crystal	space group	functional	remark	mixing energy relative to MoSn2 and WSn2 in the P6222 structure [meV atom⁻¹]
MoW2Sn6	C222	vdW-DF-cx	doubtful: it includes the strain energy of another functional's geometry	-2.711